Simulation summary

ωB97M-V/SMD//B3LYP-D4 gives the aqueous cleavage of the Si-Ge bond of SiF3-Ge(GeH3)3 (a cluster model of SiGe) by HF2⁻ (3 further explicit waters, etchant at 1 mol/L, associative path) (remark: this method missed its lab check; the vibrations don't confirm a saddle) an electronic energy of the third transition state relative to the separated reactants (Si-Ge breaks) of -73.8 kJ/mol.